{"formula": "Ta₈Mn intermetallic", "sg": "No. 139", "xc": "r2SCAN, for the best-conducting or the mean polarisation", "remark": "above a zero of ε1 at 1.86 eV that is too damped to count", "energy of the first plasmon for the polarisation of highest conductivity or averaged over polarisations [eV]": 22.12}
{"formula": "alpha-SmB₃O₆", "xc": "HSE06", "E_form [eV atom⁻¹]": -2.87}
{"formula": "Ca(OH)Cl", "sg": "No. 186", "xc": "HSE06+D3", "theoretical lowest direct bandgap [eV]": 7.05, "density [g/cc]": 2.49, "energy above the convex hull of competing phases [meV atom⁻¹]": -63}
{"formula": "Lu₃Ni₆Al₂ intermetallic", "sg": "No. 229", "xc": "r2SCAN", "density [g/cc]": 9.28, "energy above the convex hull of competing phases [meV atom⁻¹]": -35, "energy of cohesion [eV atom⁻¹]": 4.96, "DOS at EF [per eV per atom]": 0.47}